Simulation summary

We ran PBEsol0 on 10H-ZnS (at 4.5 GPa) and found that its calculated band gap is 4.07 eV. In experiments on ZnS (sphalerite, F-43m) at ambient pressure, the band gap is 3.6 eV. We ran HSE06 on Ti₄PdPt₃Sn₄ (space group No. 215) (shear strain of +2.25% between the [110] and [001] directions) and found that its calculated band gap is 1.03 eV. We ran PET-OMat-S (machine-learned potential) on IrPd₇Ge₂Si₆ (space group No. 6) and found that its shear modulus (Hill average) is 54.83 GPa and its Young's modulus (Hill average) is 145.9 GPa. When Ba₃B₂N₄ (space group No. 19) (+2.4% equibiaxial strain in (001)) is calculated with PBEsol (remark: doubtful), the mean electron mass is 2.51 electron masses. We ran PBE on Ga3PAs2 (space group P3m1) (on the lattice of In3PAs2) (remark: doubtful) and found that its elastic constant C13 is -3.42 GPa, its elastic constant C33 is 58.69 GPa and its elastic constant C44 is 25.45 GPa. When rutile TiO2 (space group P42/mnm) is calculated with PBE, the calculated smallest direct gap is 1.895 eV. Experimentally, it has a smallest direct gap of 3.2 eV (rutile). When CaPbO₂ (space group No. 51) is calculated with LDA, the calculated band gap is 0.84 eV. We ran PET-OMAD-S (machine-learned potential) on VWTaC₃ (space group No. 156) and found that its energy of formation is -0.33 eV per atom.